As on Si's site near the interface of SiO2 on Si0.75Ge0.25(001) strained to Si (1.2 Å into the amorphous SiO2 from interface 1, at a site bonded to 4 O) was studied in TASK (remark: one site in one model; includes a wider rearrangement of the stack; the defect moves or rebonds away from this site; the same calculation in HSE06 missed its lab check), where its effective electron correlation energy, U_eff, of the defect in charge state 0 equals -0.12 eV.

the decomposition of adsorbed SiBrCl2 to adsorbed SiCl2 and adsorbed Br on silicon-terminated HfSi(210) (indexed with b < c < a) was studied in harmonic transition-state theory on r2SCAN+rVV10//rev-vdW-DF2 (remark: the same calculation in rev-vdW-DF2 missed its lab check on barriers), where its log10 of the forward rate constant in s⁻¹ at 200 °C equals 11.8, its log10 of the forward rate constant in s⁻¹ at 300 °C equals 11.9, its log10 of the forward rate constant in s⁻¹ at 400 °C equals 12.0 and its log10 of the site-normalized backward rate constant in s⁻¹ at unit coverages, 300 °C equals 9.3.

Within r2SCAN+rVV10, the antipolar Pbca phase of ZrO2 with 3.12% cation-site Sc and 1.56% anion-site Cl substitution (stress-free, one quasi-random Zr31ScO63Cl cell) is found to have an ECN of Sc of 6.3, a mean Sc bond length of 2.146 Å, an ECN of Zr of 6.8, a mean Zr bond length of 2.151 Å, an ECN of O of 3.4 and a mean O bond length of 2.148 Å.

Within r2SCAN-D4//ωB97X-D3(BJ), gaseous CrI2 (name: chromium diiodide) (remark: not checked against measurements; this method's vertical and adiabatic electronic energies are in an impossible order, so at least one is poor) is found to have a vertical ionization energy of 8.43 eV and an adiabatic ionization energy (rearranged cation) of 8.90 eV.

the reaction CH3C(CH2)CH3* → CH3C(CH2)CH2* + H* on Al-terminated Ni2Al3(10-11) was studied in harmonic transition-state theory on RPBE//rev-vdW-DF2, where its log10 of the forward rate constant in s⁻¹ at 200 °C equals 1.1, its log10 of the forward rate constant in s⁻¹ at 300 °C equals 3.3, its log10 of the forward rate constant in s⁻¹ at 400 °C equals 4.7, its log10 of the site-normalized backward rate constant in s⁻¹ at unit coverages, 300 °C equals 1.9 and its log10 of the reactive uptake coefficient per gas-surface collision at T = 300 °C equals -8.9.

The recoil ejection of SiF from the surface of fluorine-modified silicon (100) (starting surface: clean, p(2×2) asymmetric dimers, amount added: 5.1 atoms/nm²) (kick along the outward normal to the group SiF as a whole, which has 3 Si-Si bonds to the surface and whose Si lies 1.51 Å below the highest atom, 1.18 nm² cell at 0 K) was studied in HSE06 on r2SCAN geometries (remark: the same calculation in r2SCAN missed its lab check on differences between elements' cohesive energies), where its energy required to fully detach neutral SiF without re-optimisation of either fragment equals 6.23 eV.

Al(CH3CH(CH2)CH3)3 adsorbed on Al-terminated RuAl(100) precovered with 1.9 CH3CH(CH2)CH3 per nm² (1.61 nm² cell) was studied in r2SCAN+rVV10//rev-vdW-DF2 (remark: the same calculation in rev-vdW-DF2 missed its lab check on clean surfaces), where its E_ads (negative if bound) equals -1.88 eV and its weakening of adsorption relative to the clean surface (positive if weaker) equals -0.05 eV.

The reaction Si-O + HBr → Si-Br + H-O of one molecule with one Si-O bond in amorphous HfSiO4 (at one 1.63 Å bond picked as typical, with the attacked Si bonded to 4 O, and the leaving O to 1 Si and 1 Hf at an angle of 137° to the bond) was studied in r2SCAN+rVV10 (remark: this method missed its lab check on reaction energies; a learned potential made the glass; other bonds change too; the search is unsure in glasses with a metal; the molecule splits at another bond first), where its reaction Gibbs energy at 25 °C and 1 bar partial pressure of each gas equals 1.43 eV, its reaction Gibbs energy at 400 °C and 1 bar partial pressure of each gas equals 2.03 eV and its reaction Gibbs energy at 900 °C and 1 bar partial pressure of each gas equals 2.79 eV.

The reaction Si-F + H2S → Si-SH + HF of one molecule with one Si-F bond in FSG dielectric (SiOF) with [F] = 7 at.% (Si36F8O68) (at one 1.58 Å bond picked as typical, with the attacked Si bonded to F at 1.58, O at 1.61, O at 1.61 and O at 1.61 Å, and the leaving F to 1 Si) was studied in r2SCAN on r2SCAN+rVV10 geometries (remark: not checked against measurements; the glass is a bond-switching model), where its energy of the pre-reaction complex relative to the gas-phase molecule and the bare glass equals 1.07 eV.

the reaction CH3CHCH2* → CH2CHCH2* + H* on Si-terminated PtSi(011) (axes b < a < c) precovered with 12.7 Pt per nm² (1.58 nm² cell) was studied in rev-vdW-DF2 (remark: this method missed its lab check on clean surfaces' barriers; the surface itself rearranges; the layer rearranges into a lower form than its reference; the layer has a lower arrangement that the search missed; counts from the reactant's rearranged layer; the layer is metastable), where its reaction barrier measured from the adsorbed reactant equals 0.71 eV.

the aqueous reaction of OH⁻ and N(CH3)4⁺ with Si(NH2)(OH)2-NH2 (a model cluster for Si3N4) that breaks the Si–N bond (3 further explicit waters, etchant at 1 mol/L, its parts already together, associative path) was studied in PBE0-D3(BJ)/SMD//B3LYP-D4 (remark: this method missed its lab check), where its ΔG(separated reactants → product complex) at 25 °C equals -58.5 kJ/mol.

the vapor-phase ligand metathesis of TiHBr3 with BH3 giving TiH2Br2 and BH2Br was studied in collision-limit rate theory on ωB97M-V//ωB97X-D3(BJ) (remark: not checked against measurements; no saddle was found, and the real rate may be far lower; the pair may be trapped as a complex), where its upper bound on log10(k∞/cm³ molecule⁻¹ s⁻¹) at 100 °C equals -22.3, its upper bound on log10(k∞/cm³ molecule⁻¹ s⁻¹) at 200 °C equals -19.2, its upper bound on log10(k∞/cm³ molecule⁻¹ s⁻¹) at 300 °C equals -17.2 and its upper bound on log10(k∞/cm³ molecule⁻¹ s⁻¹) at 400 °C equals -15.8.

Within ωB97M-V/SMD//B3LYP-D4, the aqueous cleavage of the Si-Sb bond of Si(OH)3-SbH2 (a cluster model of antimony-doped silicon) by HF2⁻ (3 further explicit waters, etchant at 1 mol/L, associative path) (remark: this method missed its lab check) is found to have an electronic energy of the product complex relative to the isolated reactants of -143.4 kJ/mol.

Within RPBE on r2SCAN geometries, dissolved Y in W2C in P-31m (rich limits set by the pure elements or spontaneous vacancies, ignoring other compounds) (remark: the same calculation in r2SCAN missed its lab check) is found to have an activation energy for W-vacancy-mediated diffusion at equilibrium under W-rich conditions, referenced to the most stable site of 4.21 eV and an equilibrium activation energy for diffusion by the W vacancy mechanism, relative to its most stable site (C-rich limit) of 4.16 eV.

The recoil ejection of Cl from the surface of hydroxylated monoclinic HfO2(001), with 7.6 bridging OH per nm², then modified (added HCl: 0.9 per nm²) (kick along the outward normal to the Cl atom, which has 1 Cl-Hf bond to the surface and is outermost, 1.06 nm² cell at 0 K, one trajectory after a recoil of 6.365 eV) was studied in r2SCAN molecular dynamics, where its potential energy gained by the system at time 8.8 fs equals 0.47 eV, its potential energy gained by the system at time 17.8 fs equals 1.18 eV, its potential energy gained by the system at time 28.3 fs equals 1.88 eV, its potential energy gained by the system at time 38.8 fs equals 2.43 eV and its potential energy gained by the system at time 50.8 fs equals 2.92 eV.

Within HSE06 on r2SCAN geometries, an O atom (bonded to 1 In, 1 Ga and 2 Zn; 3.99 Å from the defect) at interstitial H (charge -1; as H on metal; nearest metals Zn at 1.6 Å, Ga at 1.8 Å, Zn at 2.9 Å, Ga at 3.0 Å and Ga at 3.3 Å) in amorphous In-Ga-Zn oxide (In:Ga:Zn = 1:1:2) (remark: such values missed their lab check; a learned potential made the glass; usually not the lowest form at this charge; includes a lasting rearrangement of the glass) is found to have a ¹⁷O QCC (C_Q) of 3.23 MHz.